DFT results

ZrTiNb in C2/m / r2SCAN / perceptual lightness L*: 81 / CIELAB red-green coordinate a*: 0.00 / CIELAB b* (+ yellow, − blue): 3 / metric chroma C*ab: 3